[r2SCAN+D3(BJ)] Sr2Au2AsPO8 [Amm2]: volume per atom = 14.6 A^3/atom
[MACE-MPA-0 (machine-learned potential)] AlGeTe2 [R-3m, #166]: bulk elastic modulus = 48 GPa
[PBEsol] MoMnIrGe (molybdenum manganese iridium germanide) [Imm2, #44] (remark: doubtful): volume per atom = 13.6 A^3/atom
[PET-MAD-S 1.6 (machine-learned potential)] GaAl2N2As [Cm]: bulk elastic modulus = 142 GPa
[PBEsol] ScIn3O6 (scandium indium oxide) [P-6m2, #187]: effective mass of electrons = 0.22 m_0
[MACE-MPA-0+D3(BJ) (machine-learned potential)] Ga4AlP3As2 [R3m], -3% biaxial strain in the (10-10) plane: energy difference ΔE with respect to the unstrained lattice = 18.67 meV atom⁻¹, average in-plane stress (σxx + σyy)/2 (tensile > 0) = -4.753 GPa
[OFR2] MnPd2PtO6 [Cmmm]: net magnetization = 0.37 μB/atom
[r2SCAN+SOC] Sc-Cu-In compound Sc2CuIn [P4/mmm, #123], constrained to the Sc2AuIn lattice: calculated band-gap energy = 0.00 eV
[PET-OMAD-S (machine-learned potential)] RbKCd2As2 [C2/m]: volume per atom = 30.5 A^3/atom
[mTASK] NaAl2S3I [Cm, #8] (remark: doubtful): effective mass of electrons = 0.56 m_0
[PBEsol] Sr3Be3Sb2AsH3 [R3, #146]: volume per atom = 17.5 A^3/atom
[r2SCAN+D3(BJ)] CsRbScInO4 [P2/m, #10], constrained to the CsRbTlInO4 lattice: lowest zone-centre optic mode frequency (negative when imaginary) = 57.87 1/cm, ε∞ (isotropic average) = 3.998, direction-averaged n(0) = 2.000
[WC] TiGe2C3 [P63mc, #186]: calculated band-gap energy = 1.03 eV
[PET-OMat-S (machine-learned potential)] Cr-Pd-Fe compound CrPdFe4 [F-43m, #216]: bulk elastic modulus = 140 GPa
[GAM] Ba-Ca-Ni compound BaCaNi [P21/m, #11]: E_form = 0.14 eV per atom
[PBEsol] V3MoS5Se3 [P3m1], on the lattice of W3MoS5Se3: DOS within ~0.4 eV of EF = 0.368 states/eV per atom, spin polarization ratio near the Fermi energy = -15.62 %, max. atomic spin moment ms = 0.981 μ_B